[DFT (LDA)] TaVS4 (C2/m, #12): magnetic moment = 0.18 μ_B/atom